[r2SCAN+rVV10] one F atom on free-standing graphene with a six-atom hole (one ring) whose 6 rim atoms each carry one F (remark: not checked against measurements; roughly relaxed, and needn't be a minimum or a saddle): ΔE vs free atom at the neck of the widest channel = 1.20 eV